Computed values

We ran r²SCAN on RaBi₂O₆ (space group P3̄1m) and found that its ΔE_f is -1.47 eV/atom.
When TlYMnSe₃ (space group Cmcm) is calculated with r²SCAN+rVV10, the ΔE_f is -1.35 eV/atom.
We ran r²SCAN on TiCo3Ga2 (space group P4/mmm) and found that its ΔE_f is -0.30 eV/atom.
When Li₂PuCl₈ (space group C2/m) is calculated with r²SCAN+rVV10, the ΔE_f is -1.70 eV/atom.
When LiFeV(P₂O₇)₂ (space group P1) is calculated with r²SCAN+U, the ΔE_f is -2.42 eV/atom.
When Pd₈AsS₂ (space group C2/m) is calculated with r²SCAN, the ΔE_f is -0.22 eV/atom.
When Hf₅Si₄ (space group P4₁2₁2) is calculated with r²SCAN, the ΔE_f is -0.84 eV/atom.
When La₂AgO₄ (space group I4/mmm) is calculated with r²SCAN, the ΔE_f is -2.73 eV/atom.
When LaPd2Si2 (space group I4/mmm) is calculated with r²SCAN, the ΔE_f is -0.96 eV/atom.
When Cs₂Pb₂Te₃ (space group C2/c) is calculated with r²SCAN+rVV10, the ΔE_f is -0.84 eV/atom.
We ran r²SCAN+U on BaSrCoO4 (space group P21/m) and found that its ΔE_f is -2.23 eV/atom.
When RaMnF₆ (space group R3̄m) is calculated with r²SCAN+U, the ΔE_f is -3.27 eV/atom.